DFT results

Ru(0001) (clean surface), reaction HfCl4 → HfCl3* + Cl* at a full inhibitor layer of pentanenitrile (bound by BuCN → C5H8N* + ½ H2; 2.5 per nm²), less one molecule per cell,, 1.57 nm² cell; r²SCAN+rVV10 (remark: other bonds change too); reacting Hf-Cl distance at the transition state: 2.93 Å; reacting Cl-Ru distance at the transition state: 2.85 Å
bare W(110), reaction HfCp2Cl2 → Hf(C5H5)2Cl* + Cl* (HfCp2Cl2 = dichlorobis(cyclopentadienyl)hafnium) at a full inhibitor layer of aniline (bound by aniline → C6H6N* + ½ H2; 2.0 per nm²), less one molecule per cell,, 1.48 nm² cell; r²SCAN+rVV10; reacting Hf-Cl distance at the transition state: 3.72 Å; reacting Hf-W distance at the transition state: 3.20 Å; reacting Cl-W distance at the transition state: 2.57 Å
Cu(111) (clean surface), reaction HfCl4 → HfCl3* + Cl* at a full inhibitor layer of butyl(dimethylamino)dimethylsilane (bound by SiMe2(nBu)(NMe2) → SiC8H20N* + ½ H2; 1.3 per nm²), 1.48 nm² cell; r²SCAN+rVV10; reacting Hf-Cl distance at the transition state: 3.61 Å; reacting Hf-Cu distance at the transition state: 3.74 Å; reacting Cl-Cu distance at the transition state: 2.32 Å